DFT results

At the HSE06 hybrid DFT level, PON (space group Pmmn) shows a calculated band gap of 4.33 eV.
According to HSE06 hybrid DFT, CaO2 (space group I4/mmm) has a calculated band gap of 5.00 eV.